DFT results

crystal, symmetry, method, electron effective mass m* [m_e]
FeP4O11, P-1, r2SCAN+U, 0.61
Ca5Cu2N4, P4/ncc, r2SCAN meta-GGA, 1.00
monoclinic C10H16Cl5Cu3N4Se2, No. 15, r2SCAN+rVV10, 0.89
trigonal RbMgScBr6, No. 163, r2SCAN+rVV10, 23.00